the calcium rhodium copper silicide Ca2Rh2CuSi3 (Amm2, #38) was studied in DFT (r2SCAN), where its formation energy equals -0.82 eV/atom.